{"compound": "B2IrNb2", "space_group": "P4/mbm, No. 127", "method": "DFT (r2SCAN)", "nearest-neighbour B–B distance [Å]": 1.87, "minimum Ir–B interatomic distance [Å]": 2.30, "minimum Nb–B interatomic distance [Å]": 2.49}
{"compound": "CaIrZn", "space_group": "Imma, No. 74", "method": "DFT (r2SCAN)", "nearest-neighbour Zn–Zn distance [Å]": 2.62, "minimum Ir–Zn interatomic distance [Å]": 2.64, "minimum Ca–Ir interatomic distance [Å]": 3.01}
{"compound": "Mo5Nb6V", "space_group": "Immm, No. 71", "method": "DFT (r2SCAN)", "minimum Nb–Mo interatomic distance [Å]": 2.76, "minimum Nb–V interatomic distance [Å]": 2.79}
{"compound": "BaPd2Si2", "space_group": "C2/c, No. 15", "method": "DFT (r2SCAN)", "minimum Pd–Si interatomic distance [Å]": 2.37, "minimum Ba–Si interatomic distance [Å]": 3.37}